First-principles data

compound; symmetry; functional; atomic volume [A^3/atom]
Al₂CuCo; I4/mmm; PET-OMat-S (machine-learned potential); 12.4
TiPtSe4; P2/m; r2SCAN+D3(BJ); 21.9